crystal  symmetry  system  theory  IP [eV]
MgZnO2  P3m1  (11-20) surface, 8.2 Å film  PBE  5.75